Calculated properties

Task: estimate the harmonic transition-state theory on RPBE//rev-vdW-DF2 result for COOH(ads) → CO$_2$(ads) + H(ads) on Al/Cu-terminated η2-CuAl(001) in the b < c < a axis setting.
Answer: base-10 logarithm of the forward reaction rate constant in s⁻¹ at 200 °C 1.6, base-10 logarithm of the forward reaction rate constant in s⁻¹ at 300 °C 3.5, base-10 logarithm of the forward reaction rate constant in s⁻¹ at 400 °C 4.9 and log₁₀(k_−1/s⁻¹), reverse step, per site with θ = 1 for each reacting adsorbate, T = 300 °C 0.0

Task: estimate the harmonic transition-state theory on RPBE//rev-vdW-DF2 result for N$_2$H$_4$* dissociation to 2 NH$_2$* on the Mo(321) surface covered with 3.6 N(CH$_3$)$_2$ per nm² (slab area 1.11 × 10⁻¹⁴ cm² per cell).
Answer: base-10 logarithm of the forward reaction rate constant in s⁻¹ at 200 °C 9.4, base-10 logarithm of the forward reaction rate constant in s⁻¹ at 300 °C 10.2, base-10 logarithm of the forward reaction rate constant in s⁻¹ at 400 °C 10.7 and log₁₀(k_−1/s⁻¹), reverse step, per site with θ = 1 for each reacting adsorbate, T = 300 °C -16.3

Task: estimate the harmonic transition-state theory on RPBE//rev-vdW-DF2 result for AlH$_2$F(ads) → AlH$_2$(ads) + F(ads) on Al-terminated NiAl(100).
Answer: base-10 logarithm of the forward reaction rate constant in s⁻¹ at 200 °C 6.6, base-10 logarithm of the forward reaction rate constant in s⁻¹ at 300 °C 7.6, base-10 logarithm of the forward reaction rate constant in s⁻¹ at 400 °C 8.3, log₁₀(k_−1/s⁻¹), reverse step, per site with θ = 1 for each reacting adsorbate, T = 300 °C 5.7 and log10 of the reactive sticking coefficient at 300 °C 0.0

Task: estimate the harmonic transition-state theory on RPBE//rev-vdW-DF2 result for HCHO* → HCO* + H* on Ru(0001) precovered with 1.3 hfac nm⁻² (1.59 nm² cell, hfac: hexafluoroacetylacetonate).
Answer: base-10 logarithm of the forward reaction rate constant in s⁻¹ at 200 °C 13.0, base-10 logarithm of the forward reaction rate constant in s⁻¹ at 300 °C 13.1, base-10 logarithm of the forward reaction rate constant in s⁻¹ at 400 °C 13.1 and log₁₀(k_−1/s⁻¹), reverse step, per site with θ = 1 for each reacting adsorbate, T = 300 °C 8.4

Task: estimate the harmonic transition-state theory on r2SCAN+rVV10//rev-vdW-DF2 result for CH$_3$F* → CH$_3$* + F* on Rh(100) (remark: the same calculation in rev-vdW-DF2 missed its lab check on barriers; a lower path, on which other bonds change too, may exist).
Answer: base-10 logarithm of the forward reaction rate constant in s⁻¹ at 200 °C -0.6, base-10 logarithm of the forward reaction rate constant in s⁻¹ at 300 °C 1.8, base-10 logarithm of the forward reaction rate constant in s⁻¹ at 400 °C 3.5, log₁₀(k_−1/s⁻¹), reverse step, per site with θ = 1 for each reacting adsorbate, T = 300 °C -6.4 and log10 of the reactive sticking coefficient at 300 °C -9.5

Q: What does harmonic transition-state theory on r2SCAN+rVV10//rev-vdW-DF2 give for CH$_4$* → CH$_3$* + H*, Al/Cu-terminated θ-CuAl$_2$(101) (remark: the same calculation in rev-vdW-DF2 missed its lab check on barriers)?
A: The base-10 logarithm of the forward reaction rate constant in s⁻¹ at 200 °C is -4.1, the base-10 logarithm of the forward reaction rate constant in s⁻¹ at 300 °C is -1.6, the base-10 logarithm of the forward reaction rate constant in s⁻¹ at 400 °C is 0.2, the log₁₀(k_−1/s⁻¹), reverse step, per site with θ = 1 for each reacting adsorbate, T = 300 °C is -1.1 and the log10 of the reactive sticking coefficient at 300 °C is -12.9.

Q: What does harmonic transition-state theory on r2SCAN+rVV10//rev-vdW-DF2 give for the reaction Hf(NH3)CpCl* → Hf(HCl)(NH2)(Cp)* on Hf/N-terminated HfN(100) (remark: the same calculation in rev-vdW-DF2 missed its lab check on barriers; only an estimate, as no saddle converged; a reactant or product has no intact minimum)?
A: The base-10 logarithm of the forward reaction rate constant in s⁻¹ at 200 °C is -4.1, the base-10 logarithm of the forward reaction rate constant in s⁻¹ at 300 °C is -0.8 and the base-10 logarithm of the forward reaction rate constant in s⁻¹ at 400 °C is 1.5.

Task: estimate the harmonic transition-state theory on RPBE//rev-vdW-DF2 result for the reaction (CH3)2NNH2* → CH3N(CH3)NH* + H* on Pt(111).
Answer: base-10 logarithm of the forward reaction rate constant in s⁻¹ at 200 °C 0.9, base-10 logarithm of the forward reaction rate constant in s⁻¹ at 300 °C 2.9, base-10 logarithm of the forward reaction rate constant in s⁻¹ at 400 °C 4.2, log₁₀(k_−1/s⁻¹), reverse step, per site with θ = 1 for each reacting adsorbate, T = 300 °C 6.6 and log10 of the reactive sticking coefficient at 300 °C -9.7

Task: estimate the harmonic transition-state theory on rev-vdW-DF2 result for the reaction Ir(EtCp)(cod)* → Ir(EtCp)* + cod* on Ir(100) (cod: 1,5-cyclooctadiene) (remark: this method missed its lab check on barriers; only an estimate, as no saddle converged).
Answer: base-10 logarithm of the forward reaction rate constant in s⁻¹ at 200 °C -19.5, base-10 logarithm of the forward reaction rate constant in s⁻¹ at 300 °C -13.6, base-10 logarithm of the forward reaction rate constant in s⁻¹ at 400 °C -9.4, log₁₀(k_−1/s⁻¹), reverse step, per site with θ = 1 for each reacting adsorbate, T = 300 °C -44.2 and log10 of the reactive sticking coefficient at 300 °C -16.0

Task: estimate the harmonic transition-state theory on r2SCAN+rVV10//rev-vdW-DF2 result for the reaction Al(Me-amd)Cl* → AlCl* + Me-amd* on Al-terminated Ni2Al3(10-11) (Me-amd: N,N'-dimethylacetamidinate) (remark: the same calculation in rev-vdW-DF2 missed its lab check on barriers).
Answer: base-10 logarithm of the forward reaction rate constant in s⁻¹ at 200 °C 4.3, base-10 logarithm of the forward reaction rate constant in s⁻¹ at 300 °C 6.0, base-10 logarithm of the forward reaction rate constant in s⁻¹ at 400 °C 7.2 and log₁₀(k_−1/s⁻¹), reverse step, per site with θ = 1 for each reacting adsorbate, T = 300 °C 5.1

Task: estimate the harmonic transition-state theory on rev-vdW-DF2 result for SiH$_2$I$_2$* → SiHI$_2$* + H* on Ni/Si-terminated NiSi(111) with 1.9 Me-amd per nm² (1.54 nm² cell, Me-amd: N,N'-dimethylacetamidinate) (remark: this method missed its lab check on clean surfaces' barriers; a pose with a barely broken bond is lower; an adsorbed state may be short-lived; it may split as it lands; the layer rearranges into a higher form than its reference, and a lower one may exist; the search may have missed a lower arrangement of the layer; getting through the layer probably has a higher barrier; only an estimate, as no saddle converged).
Answer: base-10 logarithm of the forward reaction rate constant in s⁻¹ at 200 °C 11.5, base-10 logarithm of the forward reaction rate constant in s⁻¹ at 300 °C 11.8 and base-10 logarithm of the forward reaction rate constant in s⁻¹ at 400 °C 12.0

Task: estimate the harmonic transition-state theory on optB88-vdW//rev-vdW-DF2 result for the reaction AlCpCl* → Al(Cp)* + Cl* on Al/Co-terminated CoAl(110) (remark: the same calculation in rev-vdW-DF2 missed its lab check on barriers; an adsorbate's ring lies on the surface, and has nearly left its metal).
Answer: base-10 logarithm of the forward reaction rate constant in s⁻¹ at 200 °C 3.0, base-10 logarithm of the forward reaction rate constant in s⁻¹ at 300 °C 4.6 and base-10 logarithm of the forward reaction rate constant in s⁻¹ at 400 °C 5.8

Q: What does harmonic transition-state theory on rev-vdW-DF2 give for the reaction Zn(C2H5)2* → Zn(C2H5)* + C2H5* on Ni(111) (remark: this method missed its lab check on barriers; it probably has a faster way to split; no saddle, as the path falls straight to the products)?
A: The base-10 logarithm of the forward reaction rate constant in s⁻¹ at 200 °C is 11.6, the base-10 logarithm of the forward reaction rate constant in s⁻¹ at 300 °C is 11.6, the base-10 logarithm of the forward reaction rate constant in s⁻¹ at 400 °C is 11.7, the log₁₀(k_−1/s⁻¹), reverse step, per site with θ = 1 for each reacting adsorbate, T = 300 °C is 3.7 and the log10 of the reactive sticking coefficient at 300 °C is 0.0.

Q: What does harmonic transition-state theory on optB88-vdW//rev-vdW-DF2 give for I elimination from adsorbed TaI$_5$ to adsorbed TaI$_4$ on Si-terminated TaSi$_2$(10-12) already carrying 6.5 I/nm² (slab area 1.53 × 10⁻¹⁴ cm² per cell) (remark: the same calculation in rev-vdW-DF2 missed its lab check on clean surfaces' barriers; the surface itself rearranges; an adsorbed state may be short-lived; it may split as it lands; the search may have missed a lower arrangement of the layer; the barrier may be too low, as DFT didn't follow the whole path; may be too fast, as any rise to the separated fragments isn't counted)?
A: The base-10 logarithm of the forward reaction rate constant in s⁻¹ at 200 °C is 0.2, the base-10 logarithm of the forward reaction rate constant in s⁻¹ at 300 °C is 2.5 and the base-10 logarithm of the forward reaction rate constant in s⁻¹ at 400 °C is 4.0.

Q: What does harmonic transition-state theory on RPBE//rev-vdW-DF2 give for the reaction H$_2$* + Cl* → HCl* + H* on Al/Ir-terminated IrAl(110) precovered with 7.8 Cl per nm² (slab area 1.02 × 10⁻¹⁴ cm² per cell) (remark: the layer rearranges into a higher form than its reference, and a lower one may exist)?
A: The base-10 logarithm of the per-site forward rate constant in s⁻¹ at 200 °C and unit coverages is -3.5, the base-10 logarithm of the per-site forward rate constant in s⁻¹ at 300 °C and unit coverages is -1.4, the base-10 logarithm of the per-site forward rate constant in s⁻¹ at 400 °C and unit coverages is 0.1 and the log₁₀(k_−1/s⁻¹), reverse step, per site with θ = 1 for each reacting adsorbate, T = 300 °C is -7.6.

Task: estimate the harmonic transition-state theory on optB88-vdW//rev-vdW-DF2 result for AlH$_2$F* → AlHF* + H* on Al/Ru-terminated RuAl(110) (remark: the same calculation in rev-vdW-DF2 missed its lab check on barriers).
Answer: base-10 logarithm of the forward reaction rate constant in s⁻¹ at 200 °C 12.3, base-10 logarithm of the forward reaction rate constant in s⁻¹ at 300 °C 12.4, base-10 logarithm of the forward reaction rate constant in s⁻¹ at 400 °C 12.6 and log10 of the reactive sticking coefficient at 300 °C 0.0